Calculated properties

According to PBEsol on r2SCAN+rVV10 geometries, a free-standing (011) film of 8 cation layers cut from polar orthorhombic (Pca21) HfO2 (polar axis c, 1×2 cell, with 3 × (F⁻ added on the positive face and O replaced by F on the negative face) per 74 Å² cell) (remark: not checked against measurements; it may have no barrier to the lower form; only metastable) has a vacuum level at the polarization's positive face minus that at its negative face of 0.54 eV.

According to PBEsol on r2SCAN+rVV10 geometries, a polar o-phase (Pca21) Hf0.5Zr0.5O2 (001) film with 6 layers of metal ions and vacuum on both sides ([001] polar axis, layer-by-layer Hf/Zr ordering, HF adsorption on both faces (1 per face per 26 Å²), faces assigned by as-cut polarity) (remark: not checked against measurements; the film left that phase as it relaxed, and what it became depends on the search; sensitive to the arrangement of H) has a vacuum level at the polarization's positive face minus that at its negative face of 0.00 eV.

At the PBEsol on r2SCAN+rVV10 geometries level, a polar o-phase (Pca21) ZrO2 (101) film with 8 layers of metal ions and vacuum on both sides (polarization along c, H2O adsorbed on both sides, 4 per side per 37 Å² surface cell) (remark: not checked against measurements; it may have no barrier to the lower form; some molecules are loosely bound and turn easily; sensitive to the arrangement of H; only metastable) shows a vacuum level at the polarization's positive face minus that at its negative face of -2.73 eV.